{"compound": "monoclinic PtCo2NiB4", "space_group": "Pm", "system": "biaxial ε_∥ = -0.5%, (100) plane", "method": "r2SCAN", "longest distance from Ni to its first shell of neighbours [Å]": 2.217, "strain normal to the (100) plane [%]": 0.535}
{"compound": "Co2PdNiGe4", "space_group": "Pm", "system": "+1% uniaxial strain along [010]", "method": "PBEsol", "longest distance from Ni to its first shell of neighbours [Å]": 2.885, "mean transverse strain [%]": -0.391}
{"compound": "orthorhombic NiGe", "space_group": "Pnma", "method": "PBEsol", "longest distance from Ni to its first shell of neighbours [Å]": 2.768}
{"compound": "B31 NiSi", "system": "at a pressure of 6 GPa", "method": "PBEsol", "longest distance from Ni to its first shell of neighbours [Å]": 2.627, "change in volume [%]": -3.047}
{"compound": "monoclinic MnFe4Pt2Ni3", "space_group": "Pm", "system": "-1% strain applied along the [010] axis", "method": "PBE", "longest distance from Ni to its first shell of neighbours [Å]": 2.690, "mean transverse strain [%]": 0.260}
{"compound": "monoclinic TiWNi2Si4", "space_group": "P2/m", "system": "at a pressure of 8 GPa", "method": "PBE", "longest distance from Ni to its first shell of neighbours [Å]": 2.444, "change in volume [%]": -4.707}
{"compound": "orthorhombic CoPdNi2", "space_group": "Pmm2", "system": "biaxial ε_∥ = +1.2%, (010) plane", "method": "PBEsol", "longest distance from Ni to its first shell of neighbours [Å]": 2.701, "strain normal to the (010) plane [%]": -0.962}
{"compound": "PtNi3GeSi3", "space_group": "Pm", "system": "+1% uniaxial strain along [100]", "method": "PBEsol", "longest distance from Ni to its first shell of neighbours [Å]": 2.801, "mean transverse strain [%]": -0.390}
{"compound": "PdNi3Ge2Si2", "space_group": "Pm", "system": "-2% uniaxial strain along [100]", "method": "PBE", "longest distance from Ni to its first shell of neighbours [Å]": 2.851, "mean transverse strain [%]": 0.688}
{"compound": "orthorhombic MgY2NiAg", "space_group": "Cmmm", "system": "biaxial ε_∥ = +1.5%, (100) plane", "method": "PBEsol", "longest distance from Ni to its first shell of neighbours [Å]": 3.144, "strain normal to the (100) plane [%]": -1.185}
{"compound": "PdNi6", "space_group": "Immm", "system": "+0.8% biaxial strain in the (010) plane", "method": "PBEsol", "longest distance from Ni to its first shell of neighbours [Å]": 2.837, "strain normal to the (010) plane [%]": -1.071}
{"compound": "orthorhombic Ag5NiSn2", "space_group": "Pmm2", "system": "+2% strain applied along the [100] axis", "method": "LDA", "longest distance from Ni to its first shell of neighbours [Å]": 2.918, "mean transverse strain [%]": -0.742}